According to HSE06 on r²SCAN geometries, a Ga atom (bonded to 4 O at 1.82 to 1.91 Å) in low-density a-InGaZnO₄ (ρ = 5.53 g/cm³) (defect-free, melt-quenched sample 6) (remark: such values missed their lab check; a learned potential made the glass; the sign means little, as η is near 1) has a C_Q (e²qQ/h) of ⁷¹Ga of 18.4 MHz.
According to r²SCAN+rVV10, a 5-layer stack of BN in Ab Bc Ab Bc Ca stacking (sites labeled bottom to top, uppercase for anions and lowercase for cations) (remark: not checked against measurements) has an E_VBM(K) − E_vac (top side) of -5.853 eV, a fraction of the VBM state localized on layer 1 from the bottom of 98 %, a fraction of the VBM state localized on layer 2 from the bottom of 0.00 %, a fraction of the VBM state localized on layer 3 from the bottom of 2 %, a fraction of the VBM state localized on layer 4 from the bottom of 0.00 % and a fraction of the VBM state localized on layer 5 from the bottom of 0.00 %.
According to PBE0-D3(BJ), the gas-phase reaction Cd(OMe)2 → CdH(OMe) + HCHO (remark: not checked against measurements) has a ΔrH(298 K) of 73.1 kJ/mol and a ΔS of reaction at T = 298 K and p = 1 bar of 146 J/(mol K).
According to transition-state theory on HSE06-D3(BJ)//r²SCAN+rVV10, 1,2,4-triazole adsorbed on amorphous HfO₂ with 6.7 OH per 100 Å² of surface (supercell area of 1.19 nm²) (remark: not checked against measurements; one patch of a glass that a learned potential made) has an activation energy of non-dissociative desorption at 250 °C (Arrhenius) of 1.40 eV, a log10(k_des/s⁻¹) for molecular desorption at 150 °C of 0.6, a log10(k_des/s⁻¹) for molecular desorption at 250 °C of 3.8, a log10(k_des/s⁻¹) for molecular desorption at 350 °C of 6.0 and a log10(k_des/s⁻¹) for molecular desorption at 450 °C of 7.5.
At the ωB97M-V//ωB97X-D3(BJ) level, the gas-phase dissociation ZnMe(OSiMe3) → ZnMe + OSiMe3 (remark: not checked against measurements) shows a BDE at 0 K of 4.60 eV.
At the harmonic transition-state theory on r²SCAN+rVV10//rev-vdW-DF2 level, CHOH(a) → COH(a) + H(a) on the Al-terminated (110) face of Al₃Ta (remark: the same calculation in rev-vdW-DF2 missed its lab check on barriers) shows a lg(k_fwd/s⁻¹) at 200 °C of 2.5, a lg(k_fwd/s⁻¹) at 300 °C of 4.5, a lg(k_fwd/s⁻¹) at 400 °C of 6.0 and a log10(k_rev/s⁻¹) at 300 °C, per site at unit coverages of 10.1.
According to r²SCAN+rVV10, a polar o-phase (Pca21) Hf₀.₅Zr₀.₅O₂ (111) layer between two grounded Ni (111) contacts (6-cation-layer film, cation-ordered, fcc Ni electrodes strained to the film's lattice, monodomain, sharp interfaces, polarization referenced to the cubic fluorite phase) (remark: not checked against measurements) has an out-of-plane electric field in the film (negative when opposite to the polarization) of 0.7 MV/cm.
According to r²SCAN with HSE06 band edges, Clᵢ in B4 zinc(II) oxide (chemical potentials referenced to the elemental phases) (remark: a lower state may be missing; not checked against measurements) has an E_form (E_F at midgap) of 2.85 eV and a most stable charge state with the Fermi level at midgap of 1 e.